First-principles data

r2SCAN+rVV10 gives (Sc, Nb) co-doped monoclinic Hf0.5Zr0.5O2 (P21/c) with 12.5% Sc and 12.5% Nb on the cation sites (zero stress, one Hf12Zr12Sc4Nb4O64 special quasirandom structure (SQS)) an average dynamical charge of Sc, Born (transverse) of 3.98 e, an average dynamical charge of Hf, Born (transverse) of 5.24 e, an average dynamical charge of Zr, Born (transverse) of 5.31 e, an average dynamical charge of Nb, Born (transverse) of 6.23 e and an average dynamical charge of O, Born (transverse) of -2.62 e.